Computed values

- gas-phase ion-pair formation e⁻ + TaCl3(NMe2) → TaCl2(NMe2)⁺ + Cl⁻ + e⁻: r2SCAN-D4//ωB97X-D3(BJ) (remark: not checked against measurements) Eth (thermochemical, 0 K) 7.46 eV